compound & space group & system & functional & computed band gap [eV] \\
\hline
Mg2In2O5 & R3m & +3% uniaxial strain along [0001] & r2SCAN & 2.02 \\